Computed values

LAK on r2SCAN geometries gives an O atom (bonded to 1 In, 1 Ga and 1 Zn; 3.26 Å from the defect) at interstitial H (charge -1; as H on metal; nearest metals Zn at 1.7 Å, In at 1.8 Å, Ga at 3.0 Å, Zn at 3.0 Å and Ga at 3.5 Å) in a-InGaZnO₄ obtained at a quenching rate of 270 K ps⁻¹ (remark: such values missed their lab check; a learned potential made the glass; usually not the lowest form at this charge) a quadrupole coupling C_Q of ¹⁷O of 5.28 MHz.